Calculated properties

Q: What does DFT (PBEsol) give for tetragonal Ta<sub>3</sub>Tl intermetallic in P4/mmm (at a pressure of 1.5 GPa)?
A: The volume per atom is 18.4 Å³/atom.

Task: estimate the rMS-RPBEl result for W2VSi6 in Fmmm (remark: doubtful: it includes the strain energy of another functional's geometry).
Answer: ΔE<sub>f</sub> -0.36 eV per atom

Q: What does PET-OMAD-S (machine-learned potential) give for orthorhombic ordered Sn<sub>0.5</sub>Si<sub>2.5</sub>C in Amm2?
A: The Θ<sub>D</sub> (elastic) is 434.5 K.

Q: What does PET-OMAD-S (machine-learned potential) give for tetragonal Cu<sub>2</sub>CdSiS<sub>4</sub> in I-42m?
A: The C44 is 39.68 GPa, the VRH Poisson's ratio is 0.342, the polycrystalline longitudinal sound velocity is 5.235 km/s, the aggregate shear-wave velocity V<sub>S</sub> is 2.567 km/s and the Θ<sub>D</sub> (elastic) is 323.7 K.